Calculated properties

| Crystal | Space group | Case | Functional | Remark | Electron effective mass [m_e] | experimental value |
|---|---|---|---|---|---|---|
| monoclinic C$_{4}$H$_{6}$N$_{2}$Te$_{3}$ | P2$_{1}$/c, No. 14 | - | rVV10 | - | 2.23 | - |
| Cs8 S1 Se1 Te2 | No. 10 | using the Rb8SeSTe2 cell parameters | DFT-PBEsol | - | 0.32 | - |
| orthorhombic BaCs$_{2}$Te$_{2}$ | Ibam, No. 72 | - | DFT-r2SCAN | - | 0.34 | - |
| triclinic C$_{15}$H$_{15}$N$_{3}$O$_{2}$ | P$\bar{1}$, No. 2 | - | PBEsol+D3(BJ) | doubtful | 4.85 | - |
| chalcopyrite CuGaTe2 | I-42d | -0.5% uniaxial strain along [110] | DFT-HSE06 | - | 0.10 | - |
| rhombohedral GaMg$_{2}$O$_{6}$V | R3, No. 146 | - | DFT-HSE06 | - | 1.41 | - |
| hexagonal CInLi | P6$_{3}$/mmc, No. 194 | - | DFT-r2SCAN | - | 0.05 | - |
| Ba3CaHf2Se8 | P-3m1 | - | DFT-PBEsol | - | 0.38 | - |
| ScAlTa2O8 | I-4 | - | DFT-r2SCAN | doubtful | 1.42 | - |
| monoclinic GeO$_{8}$Ti$_{3}$ | P2/m, No. 10 | - | GLLB-SC | - | 0.92 | - |
| PbAg2C2O6 | P-3 | - | SCAN | - | 1.28 | - |
| rhombohedral Al$_{4}$AsInP$_{4}$ | R3m, No. 160 | - | DFT-r2SCAN | - | 0.34 | - |
| tetragonal GeS$_{4}$Si | I$\bar{4}$, No. 82 | -2% (100) biaxial strain | MS1 | - | 0.94 | - |
| monoclinic Al$_{2}$N$_{4}$SnZn | Pm, No. 6 | - | SOGGA11 | - | 0.20 | - |
| monoclinic Li$_{8}$O$_{16}$Se$_{3}$W | P2, No. 3 | - | DFT-r2SCAN | - | 1.14 | - |
| RbYbO2 | R-3m | - | mBJ | - | 0.63 | - |
| monoclinic C$_{18}$H$_{8}$N$_{4}$O$_{2}$ | C2/m, No. 12 | - | HSE06+D3(BJ) | doubtful | 1.39 | - |
| tetragonal S$_{4}$SiZr | I4$_{1}$/a, No. 88 | - | DFT-HSE06 | - | 0.45 | - |
| tetragonal zircon bismuth orthovanadate | I4$_{1}$/amd, No. 141 | - | LAK | - | 1.45 | - |
| tetragonal Al$_{2}$Ba$_{2}$O$_{5}$ | P4/mmm, No. 123 | pressurized to 20 GPa | DFT-r2SCAN | - | 0.66 | - |
| HgZn3Se2Te2 | Pmm2 | - | TASK | - | 0.13 | - |
| monoclinic Si (elemental silicon) | C2/m, No. 12 | +3.6% (010) biaxial strain | rMS-RPBEl | doubtful | 0.29 | unstrained Si (phase not stated): electron mass 0.19 m_e (light electrons (smaller of two masses)) |
| Al5PAs3Sb | Imm2 | - | rev-vdW-DF2 | doubtful | 0.37 | - |
| Mo2VReS8 | Imm2 | biaxially strained by +2.4% in the (010) plane | r2SCAN+rVV10 | doubtful: the gap is so narrow that the bands may be inverted | 0.76 | - |